DFT results

At the collision-limit rate theory on PBE0-D3(BJ)//ωB97X-D3(BJ) level, the gas-phase ligand-exchange reaction WH₃(O)Cl + AlH₃ → WH₄(O) + AlH₂Cl (remark: not checked against measurements; no saddle was found, and the real rate may be far lower; the pair may be trapped as a complex) shows a log10 of an upper bound on the rate constant in cm³ molecule⁻¹ s⁻¹ (100 °C, high-pressure limit) of -13.3, a log10 of an upper bound on the rate constant in cm³ molecule⁻¹ s⁻¹ (200 °C, high-pressure limit) of -12.2, a log10 of an upper bound on the rate constant in cm³ molecule⁻¹ s⁻¹ (300 °C, high-pressure limit) of -11.5 and a log10 of an upper bound on the rate constant in cm³ molecule⁻¹ s⁻¹ (400 °C, high-pressure limit) of -11.1.
According to TASK on r2SCAN geometries, Te-doped InGaZnO₄ (R3m, 11.1% of Ga sites substituted, 1.4×10²¹ cm⁻³) (host crystal with unmixed Ga and Zn layers at its undoped r2SCAN lattice constants, regularly spaced neutral dopants on sites with mirror symmetry only, without spin-orbit effects) (remark: not checked against measurements; another form is close in energy, and other methods may prefer it) has a calculated mean energy of the second-lowest majority-spin impurity band in the gap (above the valence band edge) of 1.72 eV, a calculated bottom of the second-lowest majority-spin impurity band in the gap (above the valence band edge) of 1.67 eV, a calculated top of the second-lowest majority-spin impurity band in the gap (above the valence band edge) of 1.76 eV, a filling of the second-lowest majority-spin impurity band in the gap of 100 %, a share on Te of the second-lowest majority-spin impurity band in the gap of 51 % and a share on Te's neighbors of the second-lowest majority-spin impurity band in the gap of 32 %.
According to DD-RSH-CAM, Sb on Al's site in InAlP2 (P-4m2) has an emission width at 300 K (electron capture at charge +2) of 0.32 eV.
According to r2SCAN+rVV10, sphalerite-type ZnO with Mn occupying 8.33% of the cation sublattice (unstressed, disorder represented by a single Zn₄₄Mn₄O₄₈ quasirandom cell) (remark: not checked against measurements; a structure has almost no gap, so the k-mesh may be too coarse) has an energy relative to the wurtzite phase of 16.5 meV per formula unit.
According to LDA on r2SCAN+rVV10 geometries, a Pca2_1 ZrO₂ (001) slab in vacuum (6 cation layers) (bulk polarization along c, both surfaces with 1 HF adsorbed apiece per 27 Å² cell, surface polarity assigned as cleaved) (remark: not checked against measurements; the film left that phase as it relaxed, and what it became depends on the search; rough, as the bare film leaves this phase) has an energy change from the bare film (per HF taken up, negative if favorable) of -2.682 eV.
According to r2SCAN with HSE06 band edges, niobium at a substitutional site (NbSi) in diamond cubic Si (remark: such peaks were too low in GaN) has an emission peak if radiative (hole capture at charge -1) of 0.63 eV.
At the ωB97M-V/SMD//B3LYP-D4 level, the aqueous cleavage of the Si-O bond of Si(C(CH3)3)(OH)2-OSiH3 (a cluster model of a low-k film or a silane's monolayer) by HF (3 further explicit waters, etchant at 1 mol/L, associative path) (remark: this method missed its lab check) shows a gas-phase electronic part of the Gibbs energy barrier at 25 °C of 20.2 kJ/mol, a continuum solvation part of the Gibbs energy barrier at 25 °C of -8.7 kJ/mol, a zero-point part of the Gibbs energy barrier at 25 °C of 10.1 kJ/mol, a thermal enthalpy part of the Gibbs energy barrier at 25 °C of -2.3 kJ/mol and an entropic (-TΔS) part of the Gibbs energy barrier at 25 °C of 56.7 kJ/mol.
At the r2SCAN level, Rh on Zr's site in HfZrO4 (Cmmm) (remark: the spin is unsure) shows a unpaired electrons (charge +2) of 3, a unpaired electrons (charge +1) of 2, a unpaired electrons (charge 0) of 1, a unpaired electrons (charge -1) of 0.0, a unpaired electrons (charge -2) of 1 and a unpaired electrons (charge -3) of 2.
At the r2SCAN+rVV10 level, the ligand transfer O* + COF2 → O-COF* + F*, which hands F to a top Al atom (originally bonded to 3 O) on bare amorphous Al2O3 (1.11 nm² cell) (remark: not checked against measurements; a halogen has also taken the site of a surface O; one patch of a glass that a learned potential made) shows a reaction energy (from the separated reactants to the product, at the best site found) of -3.26 eV.
According to r2SCAN+rVV10, acetylacetone (enol) adsorbed on GaAs(100)-(2×2), ending in As dimers with one H each (adsorbed as the whole molecule, 0.78 per square nanometre) has a shortest nonbonded distance from adsorbate O to surface As of 3.05 Å.
At the RPBE//rev-vdW-DF2 level, Rh(acac)(CO)2 adsorbed on Rh(211) precovered with 7.9 NH per nm² (1.78 nm² cell, acac: acetylacetonate) (remark: the same calculation in rev-vdW-DF2 missed its lab check on clean surfaces) shows an adsorption energy (negative if bound) of 0.01 eV.
At the optB88-vdW//rev-vdW-DF2 level, HfH(NH₂) adsorbed on HfN(100) exposing both Hf and N atoms (remark: the same calculation in rev-vdW-DF2 missed its lab check) shows a formation energy (against Hf(s) and NH3(g)) of -1.42 eV.